compound	symmetry	method	result	expt.
CrMn3B2	Fmm2	DFT (r2SCAN)	magnetic moment per atom 0.2 μ_B/atom	-
Cs$_{5}$I$_{4}$Br	Cmmm, No. 65	hybrid DFT (HSE06)	calculated energy gap 4.6 eV	-
CaY$_{2}$SnO$_{6}$	P$\bar{1}$, No. 2	DFT (PBE)	D$_{calc}$ 4.90 g cm⁻³; decomposition energy (negative if stable) -1 meV/atom; atomization energy per atom 6.13 eV per atom	-
manganese(II) oxide	I$\bar{4}$m2, No. 119	r²SCAN+U	D$_{calc}$ 4.46 g cm⁻³	MnO (Fm-3m): density 5.37 g/cm³ (296 K)
Ba$_{2}$Mn$_{3}$As$_{2}$Te$_{2}$	P$\bar{4}$m2, No. 115	DFT (r2SCAN)	volume per atom 28 Å3/atom	-
Li$_{2}$MgAl	F$\bar{4}$3m, No. 216	DFT (PBE)	magnetic moment per atom 0.0 μ_B/atom	-
Mn$_{4}$CrS$_{5}$	I$\bar{4}$, No. 82	hybrid DFT (HSE06)	calculated E$_{g}$ (direct) 2.04 eV	-
NiCr2S4	I41md	DFT (r2SCAN)	volume per atom 17 Å3/atom	-